DFT results

the aqueous cleavage of the Si-N bond of Si(OH)3-NHSiH3 (a cluster model of silicon nitride) by HF with H3O⁺, 3 further explicit waters, etchant at 1 mol/L, its parts already together, associative path | PBE0-D3(BJ)/SMD//B3LYP-D4 (remark: this method missed its lab check; ωB97M-V's Si-N barriers are far below those from measured etch rates) | Gibbs free energy of activation ΔG‡ at 25 °C for the greatest climb from the reactants or any previously reached minimum: 31.7 kJ mol⁻¹ | base-10 logarithm of the per-bond Eyring rate in s⁻¹ at 25 °C and a pre-associated etchant concentration of 1 mol L⁻¹: 7.2
dissociation of adsorbed TiH(NH₂)F into adsorbed TiH(NH₂) and F on the N/Ti-terminated TiN(100) surface | rev-vdW-DF2 (remark: this method missed its lab check) | energy barrier for the surface reaction from the adsorbed initial state: 1.56 eV
the reaction Si3H8* + I* → SiH3SiH2SiH2* + HI* on Si-terminated NbSi2(10-12) | harmonic transition-state theory on rev-vdW-DF2 (remark: this method missed its lab check on barriers; no saddle was found on the path) | base-10 logarithm of the per-site forward rate constant in s⁻¹ at 200 °C and unit coverages: -1.3 | base-10 logarithm of the per-site forward rate constant in s⁻¹ at 300 °C and unit coverages: 1.6 | base-10 logarithm of the per-site forward rate constant in s⁻¹ at 400 °C and unit coverages: 3.7 | log10 of the site-normalized backward rate constant in s⁻¹ at unit coverages, 300 °C: 9.9
low-density a-InGaZnO₄ (ρ = 5.24 g/cm³), In atom (with a share of the trapped electrons; neighbours O at 2.03, 2.19 and 2.20 Å; nearest metal In at 2.77 Å; 1.98 Å from the defect) at an O vacancy (charge 0; the missing O was bonded to 3 In and 1 Zn; nearest metals In at 1.5 Å, In at 2.0 Å, Zn at 2.8 Å, In at 2.8 Å and In at 3.3 Å) | r2SCAN ΔSCF (remark: not checked against measurements; a learned potential made the glass) | ΔBE(In 3d) relative to the In mean in the defect-free film: -0.28 eV
niobium nitride (NbN) [P6̄m2], W(Nb), rich limits from the elemental reference phases or the onset of spontaneous vacancy formation, neglecting secondary compound phases | RPBE on r2SCAN geometries (remark: not checked against measurements) | W impurity formation energy in the Nb-rich limit, referenced to bulk W: 1.39 eV | W impurity formation energy in the N-rich limit, referenced to bulk W: -0.52 eV
bare Mo(110) surface, Mo(CO)6 adsorbed on a full inhibitor layer of trimethylamine (bound by NMe3 → C3H8N* + ½ H2; 3.3 per nm²), in-plane cell area 1.54 nm² | transition-state theory on optB88-vdW//r2SCAN+rVV10 (remark: not checked against measurements; it binds more strongly between the inhibitors; with estimated vibrations) | Arrhenius parameter E_a of molecular desorption at 250 °C: 0.56 eV | log10 of the rate constant for non-dissociative desorption in s⁻¹ at 150 °C: 9.7 | log10 of the rate constant for non-dissociative desorption in s⁻¹ at 250 °C: 11.0 | log10 of the rate constant for non-dissociative desorption in s⁻¹ at 350 °C: 11.9
zinc-blende InP [F-43m], Sn on In's site, charge +1, no free-carrier scattering, 1e20 defects/cm³ | HSE06 (partly with r2SCAN force constants) + T-matrix and Boltzmann transport (remark: the same calculation in r2SCAN missed its lab check on dopants that give free carriers; the defect's scattering is probably a little low) | phonon thermal conductivity degradation (T = 300 K): 16 % | extra thermal resistivity at room temperature: 2.7 m K/kW
model structure 2 for the SiO₂-on-Si(111) system, Si atom (bonded to 4 Si at 2.35 to 2.36 Å; 8.6 Å into the Si from the interface) in a stack | HSE (remark: one small model of the interface) | ground-state intrinsic atomic orbital (IAO) charge on the silicon atom: 0.00 e
pair of neutral Be and Ge atoms in vacuum, lowest state identified, spin-unrestricted SCF | scalar-relativistic r2SCAN | difference between the numbers of majority- and minority-spin electrons at 0.1 Å: 0.00 | difference between the numbers of majority- and minority-spin electrons at 0.125 Å: 0.00 | difference between the numbers of majority- and minority-spin electrons at 0.15 Å: 0.00 | difference between the numbers of majority- and minority-spin electrons at 0.2 Å: 0.00 | difference between the numbers of majority- and minority-spin electrons at 0.25 Å: 0.00 | difference between the numbers of majority- and minority-spin electrons at 0.3 Å: 0.00
the reaction TiCpCl2* → TiCl2* + (Cp)* on Al-terminated Al3Ti(110) | harmonic transition-state theory on optB88-vdW//rev-vdW-DF2 (remark: the same calculation in rev-vdW-DF2 missed its lab check on barriers; DFT didn't follow the whole path; an earlier saddle may be higher) | log10 k_fwd (s⁻¹) at 200 °C: 0.1 | log10 k_fwd (s⁻¹) at 300 °C: 2.6 | log10 k_fwd (s⁻¹) at 400 °C: 4.3 | log10 of the site-normalized backward rate constant in s⁻¹ at unit coverages, 300 °C: 7.7
LuNiC₂ [Amm2] | HSE (remark: not checked against measurements; the lattice has imaginary phonons at 295 K in one or more functionals) | areal ballistic conductance for transport normal to the (001) plane: 0.123 ×10¹⁵ S/m² | areal ballistic conductance for transport normal to the (100) plane: 0.585 ×10¹⁵ S/m² | areal ballistic conductance for transport normal to the (010) plane: 0.265 ×10¹⁵ S/m² | areal ballistic conductance for transport normal to the (110) plane: 0.468 ×10¹⁵ S/m² | areal ballistic conductance for transport normal to the (101) plane: 0.508 ×10¹⁵ S/m² | areal ballistic conductance for transport normal to the (011) plane: 0.223 ×10¹⁵ S/m²
4H-SiC [P63mc], N on C's site next to interstitial N, 4H polytype, charge 0, on the C site with 4 Si at 1.88 to 1.90 Å, atom: Si with 1 N at 1.69 Å and 3 C at 1.85 to 1.88 Å, 1.7 Å from the defect | PBEsol ΔSCF on r2SCAN geometries (remark: such values missed their lab check; the frozen core may make Si's shifts 10 to 20% too large) | Si 2p core-level shift relative to the same site in the perfect crystal: -0.10 eV | ΔE_B(Si 2p) relative to the perfect-crystal Si site average: -0.07 eV
bare W(110), reaction HfCp(NMe2)3 → C11H22HfN3* + H* (by C-H scission; HfCp(NMe2)3 = (cyclopentadienyl)tris(dimethylamido)hafnium) at a full inhibitor layer of (dimethylamino)trimethylsilane (bound by SiMe3(NMe2) → SiC5H14N* + ½ H2; 2.0 per nm²), less one molecule per cell,, 1.48 nm² cell | r2SCAN+rVV10 (remark: not checked against measurements; an unconfirmed saddle) | E_TS relative to the separated reactants: -1.45 eV | activation barrier relative to the adsorbed state: 0.74 eV | ΔE‡ shift of the TS level by the inhibitor (inhibited − uninhibited, best site on each): 1.76 eV
As in place of N at the 180° domain wall on (10-10) in wurtzite AlN, the zigzag inversion boundary IDB*, charge 0, one defect per 185 Å² of wall | PBEsol on r2SCAN+rVV10 geometries (remark: not checked against measurements; a deeper place may be missing) | E_bind (defect–wall, positive when attractive): 0.046 eV
F⁻ + OsF₃⁺ ion-pair channel of gas-phase OsF₄ under electron impact | ωB97M-V//ωB97X-D3(BJ) (remark: not checked against measurements; a ground state's spin is unsure) | reaction threshold energy from thermochemistry at 0 K: 10.60 eV
gaseous [YMe3]2 | PBE0-D3(BJ) | dipole moment: 0.02 D | E(HOMO): -6.30 eV | calculated HOMO-LUMO energy gap: 5.21 eV | E_ZPE: 534.5 kJ mol⁻¹ | absolute entropy at 298 K (standard state): 596 J/(mol K) | ω of the strongest IR band (harmonic): 422 cm-1